Within r2SCAN+rVV10, GaOSe (space group P21) is found to have an average volume per atom of 21 Å3/atom.

Within GGA-PBE, cubic cesium lead zinc fluoride (Cs<sub>2</sub>PbZnF<sub>6</sub>) (space group Fm-3m) is found to have a volumetric mass density of 5.67 g/cm^3, an energy above the convex hull of competing phases of 7 meV/atom and a cohesion energy of 3.75 eV/atom.